Calculated properties

According to r²SCAN, Mo2NiIr (Pmm2) has a C11 of 530 GPa, a C12 of 169 GPa, a C13 of 181 GPa, a C22 of 537 GPa, a C23 of 186 GPa and a C33 of 491 GPa. At the r²SCAN level, V2RuIr (P2_1/m) shows a C46 of -18.5 GPa. According to r²SCAN, TiCo4Au (F-43m) has a C44 of 71.9 GPa. At the r²SCAN level, Ba8Pd2Pt (C2/m) shows a C25 of 0.2 GPa. At the r²SCAN level, Rh4PdPt3 (C2/m) shows a C25 of 2.2 GPa. According to r²SCAN, Ba2ScSnO6 (Fm-3m) has a C44 of 50.7 GPa. According to r²SCAN, Rh2FeIn (P4/mmm) has a C33 of 196 GPa. According to r²SCAN, Co5Pt (P4/mmm) has a C33 of 228 GPa. At the r²SCAN level, Fe2CoSi (Pmmm) shows a C11 of 178 GPa. At the r²SCAN level, MnZr2TiS6 (R3) shows a C44 of 44.6 GPa and a C14 of -6.3 GPa. At the r2SCAN+U+rVV10 level, ZnMn3O10 (P1) shows a C46 of 0.7 GPa and a C56 of -0.9 GPa. According to r2SCAN+rVV10, LaCo (R-3m) has a C44 of 15.5 GPa and a C14 of 4.4 GPa. According to r²SCAN, W5Sb4 (I4/m) has a C13 of 60.2 GPa and a C33 of 102 GPa. At the r2SCAN+rVV10 level, 1T-vanadium(IV) sulfide shows a C12 of 34.6 GPa. According to r²SCAN, CaNi5Ge3 (P4/mbm) has a C11 of 201 GPa and a C12 of 84.3 GPa. According to r2SCAN+U+rVV10, CsFeCl4 (caesium tetrachloroferrate(III)) (Pnma) has a C66 of 1.0 GPa. According to r²SCAN, La2Ir4Sb3As (P-4m2) has a C11 of 195 GPa, a C12 of 107 GPa, a C13 of 126 GPa, a C33 of 216 GPa, a C44 of 54.5 GPa and a C66 of 47.7 GPa. At the r2SCAN+U level, DyVO3 (P2_1/c) shows a C46 of 2.1 GPa. According to r²SCAN, VFeSb (P-3m1) has a C11 of 235 GPa, a C12 of 91.9 GPa, a C13 of 63.6 GPa, a C33 of 97.7 GPa, a C44 of 43.8 GPa and a C14 of -27.8 GPa. At the r2SCAN+U level, CaZnFe(AsO4)2(O2) (P-1) shows a C34 of 0.4 GPa. At the r²SCAN level, CaZn3In (Cmme) shows a C44 of 15.4 GPa. At the r2SCAN+rVV10 level, Ba8BiP4 (C2/m) shows a C66 of 6.4 GPa. According to r2SCAN+U, TbVO3 (P2_1/c) has a C11 of 340 GPa, a C12 of 118 GPa, a C13 of 139 GPa, a C22 of 298 GPa, a C23 of 168 GPa and a C33 of 333 GPa. According to r²SCAN, CaNiAsN (P4/nmm) has a C66 of 61.6 GPa.